First-principles data

Compound & Method & Remark & Substitution energy (Ti taken from solid Ti, Si returned to solid Si) [eV] \\
\hline
Ti in place of one Si atom 0.6 Å below the Co/Si-terminated CoSi(100) surface & RPBE on rescaled rev-vdW-DF2 geometries & the same calculation in rev-vdW-DF2 missed its lab check on pure metals; the clean slab may be magnetic & 0.00 \\